HISS+SOC gives Mg2CdSc6Zn3 (space group Cmmm) (remark: doubtful: it includes the strain energy of another functional's geometry) a mixing energy relative to MgSc$_2$Zn and CdSc$_2$Zn in the P4/mmm structure of -3.216 meV per atom.